First-principles data

crystal	system	method	remark	N↑ − N↓ summed over all H atoms [electrons]	N↑ − N↓ summed over all O atoms [electrons]	N↑ − N↓ summed over all Y atoms [electrons]	N↑ − N↓ summed over all Zr atoms [electrons]
monoclinic ZrO2	(Y_Zr–H_i) defect complex, defect charge +1, electron spin 1/2, point symmetry ~C1	PBEsol on HSE06 geometries	a lower, rearranged state exists	0.00	1.03	0.01	-0.03